substitutional Zn on an Hf site near the amorphous HfO$_{2}$/amorphous In$_{3}$GaZn$_{2}$O$_{8}$ interface (at a depth of 5.8 Å in amorphous HfO$_{2}$ from interface 2, 6-fold coordinated by O) was studied in HSE06 hybrid DFT (remark: one site in one model; a metastable level; involves a charge at which the stack's own anions bond to each other; this method missed its lab check), where its transition level above valence band of amorphous In3GaZn2O8 (0/-1) equals 1.42 eV, its transition level below conduction band of amorphous In3GaZn2O8 (0/-1) equals 0.84 eV, its transition level above valence band of amorphous HfO2 (0/-1) equals 1.33 eV and its transition level below conduction band of amorphous HfO2 (0/-1) equals 4.23 eV.
Within r2SCAN meta-GGA, substitutional N on an O site near the amorphous Al$_{2}$O$_{3}$/amorphous In$_{3}$GaZn$_{2}$O$_{8}$ interface (at a depth of 5.3 Å in amorphous Al$_{2}$O$_{3}$ from interface 1, 4-fold coordinated by Al) (remark: one site in one model; the same calculation in HSE06 missed its lab check) is found to have a transition level above valence band of amorphous In3GaZn2O8 (+1/0) of 0.43 eV.